Simulation summary

r²SCAN run on Al₂ZnTa in I4/mmm, tetragonal finished: bulk modulus B = 142 GPa
HSE06+D3 run on TeAsI in P2₁/m, monoclinic finished: bulk modulus B = 15 GPa